Compound & Symmetry & Theory & Result \\
\hline
CsRuCl6 & R-3m & r2SCAN+rVV10 & average Bader volume of Cs 34.6 Å^3; average Bader volume of Ru 11.8 Å^3; average Bader volume of Cl 29.6 Å^3 \\
K3LiO6Se2 & P-3m1, No. 164 & DFT-r2SCAN & average Bader volume of K 18.9 Å^3; average Bader volume of Li 3.8 Å^3; average Bader volume of Se 19.1 Å^3; average Bader volume of O 16.7 Å^3 \\
Cl12Cs4InMn3 & Im-3m, No. 229 & r2SCAN+U+rVV10 & average Bader volume of Cs 35.7 Å^3; average Bader volume of Mn 11.3 Å^3; average Bader volume of In 17.9 Å^3; average Bader volume of Cl 29.6 Å^3 \\
O7Si2V2 & P-1, No. 2 & r2SCAN+U & average Bader volume of V 8.7 Å^3; average Bader volume of Si 2.7 Å^3; average Bader volume of O 13.7 Å^3 \\
BaMn3O14P4 & P2_1/c, No. 14 & r2SCAN+U & average Bader volume of Ba 24.4 Å^3; average Bader volume of Mn 10.3 Å^3; average Bader volume of P 2.8 Å^3; average Bader volume of O 15.3 Å^3 \\
NiRuScSn & F-43m, No. 216 & DFT-r2SCAN & average Bader volume of Sc 10.0 Å^3; average Bader volume of Ni 14.8 Å^3; average Bader volume of Ru 20.2 Å^3; average Bader volume of Sn 18.2 Å^3 \\
Cl2K2ORb2 & I4/mmm, No. 139 & r2SCAN+rVV10 & average Bader volume of Rb 30.4 Å^3; average Bader volume of K 20.6 Å^3; average Bader volume of O 18.9 Å^3; average Bader volume of Cl 41.1 Å^3 \\
AcO3V & Imma, No. 74 & r2SCAN+U & average Bader volume of Ac 19.9 Å^3; average Bader volume of V 7.5 Å^3; average Bader volume of O 11.9 Å^3 \\
La2S3 & Pnma & r2SCAN+rVV10 & average Bader volume of La 20.7 Å^3; average Bader volume of S 27.8 Å^3 \\
Ba2Ce2O5 & C2/m, No. 12 & r2SCAN+U & average Bader volume of Ba 24.9 Å^3; average Bader volume of Ce 19.1 Å^3; average Bader volume of O 17.0 Å^3 \\
F2O2Yb & C2/m, No. 12 & r2SCAN+rVV10 & average Bader volume of Yb 12.1 Å^3; average Bader volume of O 12.4 Å^3; average Bader volume of F 12.3 Å^3 \\
Ge2Mn3Sc & P6_3/mmc, No. 194 & DFT-r2SCAN & average Bader volume of Sc 12.1 Å^3; average Bader volume of Mn 13.7 Å^3; average Bader volume of Ge 22.6 Å^3 \\